{"formula": "initially bare Mo(110), after adsorbing 14.3 F per nm²", "case": "0.84 nm² cell", "xc": "RPBE//r²SCAN+rVV10", "remark": "r2SCAN+rVV10 missed its lab check on level shifts", "electron work function [eV]": 5.65, "work function change upon surface modification [eV]": 1.26}
{"formula": "an adlayer of dmbd on Ru(10-15)", "case": "1.69 nm² cell, dmbd: 2,3-dimethylbutadiene", "xc": "rev-vdW-DF2", "Φ at 0.6 adsorbates per nm² [eV]": 4.46, "mean Bader partial charge summed over each adsorbate, at 0.6 adsorbates per square nanometer [e]": -0.36, "Φ at 1.2 adsorbates per nm² [eV]": 4.11, "mean Bader partial charge summed over each adsorbate, at 1.2 adsorbates per square nanometer [e]": -0.41, "Φ at 1.8 adsorbates per nm² [eV]": 3.95, "mean Bader partial charge summed over each adsorbate, at 1.8 adsorbates per square nanometer [e]": -0.40}